Calculated properties

| formula | theory | remark | shortest adsorbate-to-substrate Rh–Al bond distance [angstrom] | shortest bond from adsorbate Rh to surface Rh [angstrom] | shortest adsorbate-to-substrate C–Rh bond distance [angstrom] | shortest adsorbate-to-substrate N–Al bond distance [angstrom] | shortest adsorbate-to-substrate N–Rh bond distance [angstrom] | maximum C-N bond length within the adsorbate [angstrom] |
|---|---|---|---|---|---|---|---|---|
| Rh(CH3NC(CH3)NCH2)(CO)2 adsorbed on Al/Rh-terminated RhAl(110) | rev-vdW-DF2 | some starts fell apart, so it may be short-lived | 2.30 | 2.79 | 2.01 | 2.00 | 2.35 | 1.49 |